Calculated properties

## amorphous HfO2 with 6.7 OH groups/nm², O atom (in C9H21O3Ti; bonded to C and Ti, and to Hf of the surface) of the adsorbed product of the step O-H* + Ti(OiPr)4 → O-Ti(OiPr)3* + iPrOH, θ = 0.84 nm⁻²
r2SCAN+rVV10 results
remark: one small patch, and a learned potential made the glass; the product may have lower forms
bond distance R(O–C): 1.44 Å
bond distance R(O–Ti): 2.06 Å
length of the O-Hf bond to the substrate: 2.16 Å
z − z(top heavy atom of the adsorbate-free surface): -0.9 Å

## (0001)-oriented α-Al2O3 with a bare surface, band of the Al-O stretch of O bonded to three Al and Hf (mixed with the Hf-O stretch of O bonded to Al and Hf; symmetric Hf-O stretch of O bonded to three Al and Hf; one mode per cell) at the reacting site after the step HfCl3* → HfCl2* + Cl* (earlier: HfCl4 dissociates at its bond to Cl), in-plane cell area of 1.4 nm²
rev-vdW-DF2 results
remark: other bonds also changed, which the equation doesn't show; the product may have lower forms
average length of the stretching bonds: 1.865 Å

## reaction Ru(C6H6)(chd)* → Ru(cyclo[CCHCHCHCHCH])(chd)* + H* on Al-terminated RuAl(100) precovered with 1.9 CH3CH(CH2)CH3 per nm², 1.61 nm² cell, chd: 1,3-cyclohexadiene
rev-vdW-DF2 results
remark: this method missed its lab check on clean surfaces' barriers; the barrier may be too low, as DFT didn't follow the whole path; any barrier to entering the layer is left out
transition-state energy referenced to the vapour-phase reactant: -0.28 eV

## a-InGaO (In:Ga = 1:2), O atom (bonded to 1 In and 2 Ga; 3.77 Å from the defect) at an O vacancy with one H 4.3 Å away (charge +1; as H on metal; the missing O was bonded to 1 In and 2 Ga; the metals nearest to the vacant site are Ga at 1.9 Å, In at 2.0 Å, Ga at 2.3 Å, In at 2.9 Å and Ga at 3.5 Å)
r2SCAN meta-GGA results
remark: such values missed their lab check; a learned potential made the glass
¹⁷O quadrupolar coupling constant C_Q: 4.04 MHz
electric field gradient asymmetry parameter: 0.38

## Si, aluminum–indium defect pair (Al_Si–In_Si), total magnetic moment 0 μB for q = 0 and 1 μB for q = -1
DD-r2SCAN results
(0/1−) thermodynamic transition level above the valence band edge: 0.56 eV
(0/1−) thermodynamic transition level below the conduction band edge: 0.59 eV

## amorphous Ga-Zn oxide (Ga:Zn = 1:5), O atom (bonded to 1 Ga and 2 Zn; to 1 Ga and 3 Zn without the defect; 3.01 Å from the defect) at an O vacancy (charge +2; the missing O was bonded to 2 Ga and 1 Zn; nearest metals Zn at 2.3 Å, Ga at 2.9 Å, Ga at 2.9 Å, Zn at 3.0 Å and Zn at 3.2 Å)
r2SCAN meta-GGA results
remark: such values missed their lab check; a learned potential made the glass; includes a lasting rearrangement of the glass
¹⁷O quadrupolar coupling constant C_Q: 4.19 MHz
electric field gradient asymmetry parameter: 0.66

## isolated Na adatom on Mo(100)
RPBE results
remark: the same calculation in r2SCAN+rVV10 missed its lab check on barriers
adatom migration barrier for hopping in the most favorable direction: 0.111 eV

## gaseous MoCl2I, name: dichloroiodomolybdenum
G0W0@ωB97X-D3(BJ)//ωB97X-D3(BJ) results
remark: not checked against measurements
IE of occupied level 7, numbered from the top with degenerate levels merged: 11.7 eV
IE of occupied level 8, numbered from the top with degenerate levels merged: 12.2 eV
IE of occupied level 9, numbered from the top with degenerate levels merged: 12.7 eV
IE of occupied level 10, numbered from the top with degenerate levels merged: 12.8 eV
IE of occupied level 11, numbered from the top with degenerate levels merged: 13.0 eV
IE of occupied level 12, numbered from the top with degenerate levels merged: 13.3 eV